hydrolytic cleavage of the silicon–oxygen bond of the SiO2 model compound Si(OH)F2-OSi(OH)3 by H3O⁺ in aqueous acid, with 3 extra explicit water molecules and 1 M etchant, via an associative route by PBE0-D3(BJ)/SMD//B3LYP-D4 (remark: this method missed its lab check; probably too high, as the hydronium must stay beside the bond) => Gibbs energy barrier at 25 °C (largest rise from the reactants or any minimum reached first) 73.3 kJ/mol, log10 of the Eyring rate per bond in s⁻¹ (25 °C, 1 mol/L of etchant) 0.0
adsorbate-free W (110) facet, surface W atom (bonded to 10 W, and to C of the adsorbate; level with the adsorbate-free surface's top heavy atom) beside the adsorbed product of the step SiMe3* → SiMe2* + Me* (earlier: SiMe3(NMe2) dissociates at its bond to NMe2), θ = 0.88 nm⁻² by r2SCAN on r2SCAN+rVV10 geometries (remark: the product may have lower forms) => Bader charge of W (ground state) 0.20 e, Bader charge of W (with the core hole, counting its charge) -0.39 e
the reaction cyclo[C(C(C)(CH3))CHCHC(CO)CHCH]* + O* → cyclo[C(C(C)(CH2))CHCHC(CO)CHCH]* + OH* on Ru(10-11) by optB88-vdW//rev-vdW-DF2 (remark: the same calculation in rev-vdW-DF2 missed its lab check) => activation barrier from the separately adsorbed reactants 1.27 eV
vdW bilayer with a WSe2 lower layer and a WSSe upper layer (inner S, central W, outer Se) stacked AbA CaC, stacking written from the bottom layer up, anion sites capitalized, lattice mismatch fully accommodated by strain by rev-vdW-DF2 (remark: not checked against measurements) => valence band maximum relative to the vacuum above -4.586 eV, conduction band minimum relative to the vacuum above -3.686 eV